Computed values

Within r2SCANh, of the electrons alone, at long wavelengths, Rb4Hf4Ge3O16 (P-4) is found to have a birefringence of 0.012 and a refractive index of 1.560.
intermetallic Y5Ga2Pb13 (Pm) (element: Y) was studied in a learned potential, harmonic, on a structure that the potential relaxed and DFT didn't, where its lowest optical phonon at Γ (negative if imaginary) by a learned potential equals 31 cm⁻¹, its highest phonon at Γ without the LO shift by a learned potential equals 148 cm⁻¹, its lowest phonon among the waves that double the cell (negative if imaginary) by a learned potential equals 15 cm⁻¹, its most imaginary phonon (negative, or 0 if there is none) by a learned potential equals 0 cm⁻¹, its top of the phonon spectrum by a learned potential equals 148 cm⁻¹ and its mean phonon frequency by a learned potential equals 77 cm⁻¹.
Within Boltzmann equation in the hybrid HSE06, the zirconium tin oxide ZrSnO4 (Pmmm) (temperature: 300) is found to have a mean lattice thermal conductivity at 300 K by the Boltzmann equation in HSE06 of 25.08 W/(m K), a lattice thermal conductivity in its worst direction at 300 K by the Boltzmann equation in HSE06 of 21.17 W/(m K), a ratio of the best direction's lattice thermal conductivity to the worst's at 300 K by the Boltzmann equation in HSE06 of 1.52, a mean width of the phonons, as a share of their frequency, at 300 K by the Boltzmann equation in HSE06 of 1.30 % and a share of the lattice thermal conductivity that is tunnelling between modes at 300 K by the Boltzmann equation in HSE06 of 1.83 %.
Within r2SCAN, intermetallic Pd2AgZn(331) surface (I4/mmm) is found to have a work function of 4.44 eV.
Au3Zn2CuSi2Te8 (P-4) (ion: Au, by: vacancy, directions: 1) was studied in r2SCAN (on a learned potential's structures, which DFT didn't relax again where its forces were small, with any size correction from that potential's own relaxations), where its migration barrier for Au by vacancies along the easiest path equals 0.70 eV.
the gadolinium yttrium oxide Gd3Y5O12 (P1) was studied in r2SCAN, where its shear modulus equals 63 GPa and its Young's modulus equals 165 GPa.
Within r2SCAN, LiNbO3-type SnZnO3 is found to have a lattice thermal conductivity along a at 300 K by the Boltzmann equation in r2SCAN of 7.70 W/(m K), a lattice thermal conductivity along b at 300 K by the Boltzmann equation in r2SCAN of 7.70 W/(m K), a lattice thermal conductivity along c at 300 K by the Boltzmann equation in r2SCAN of 8.80 W/(m K), a free path beyond which half of the heat is carried at 300 K by the Boltzmann equation in r2SCAN of 63.0 nm, a mean lattice thermal conductivity with one isotope of each element at 300 K by the Boltzmann equation in r2SCAN of 8.16 W/(m K) and a share of the heat-carrying phonons' scattering that is by four-phonon collisions at 300 K by the Boltzmann equation in r2SCAN of 12.5 %.
ordered Hf0.25Ti0.75O2(001) surface (Cm) was studied in r2SCAN+rVV10, where its surface energy equals 0.98 J/m2.
Within r2SCAN+rVV10, cubic N2O4 (Im-3) is found to have a density of 2.10 g/cm³, an energy above competing phases of -66 meV/atom and a cohesive energy of 3.70 eV/atom. As measured, N2O4 (Im-3) has a density of 1.979 g/cm³ (solid, 78 K).
Within HSE06+D3, Ba3Mg4Cd2As6 (I4/mmm) is found to have a volume of 24.4 Å³/atom.
Within r2SCAN, for the best-conducting or the mean polarisation, the lithium strontium oxide LiSrO (P4/nmm) is found to have a photon energy at which transitions between bands give an ε2 of 1 for the best-conducting or the mean polarisation of 2.45 eV and an energy of the lowest plasmon for the best-conducting or the mean polarisation of 1.90 eV.
Within r2SCAN, K2C6F (P-3m1) is found to have a contrast of the reflectance between polarisations at 633 nm of 76 points, a mean ε2 of the transitions between bands from 800 to 2500 nm of 0.2, a mean absorption of a small sphere in water from 700 to 1350 nm of 7.4 μm² per μm³ and a mean absorption of a small sphere in water from 400 to 700 nm of 41.1 μm² per μm³.
Within r2SCAN, the yttrium tin sulfide Y9Sn4S10 (Cmmm) is found to have a net magnetic moment of 0.00 μB/atom.
Within phonons alone in r2SCAN, at 300 K, Zr2NH2 (P-3m1) is found to have a mean free path of electrons at 300 K in r2SCAN of 5.7 nm.
Within r2SCAN+rVV10, Mg(C2H3O2)2·2H2O (C2/c) is found to have a volume of 8.7 Å³/atom.
Within r2SCAN, the calcium tungsten nitride Ca3WN3 (Cmcm) is found to have a bulk modulus of 87 GPa.